Calculated properties

Within DFT (PBE), CdMnTe2 (Cmmm) ((100) biaxial strain, ε = -2%) is found to have an a-axis length of 8.257 Å, a unit-cell parameter b of 11.72 Å, a length of lattice vector c of 4.277 Å, a ρ of 6.779 g/cm^3 and an average distance from each atom to its closest neighbor of 2.925 Å.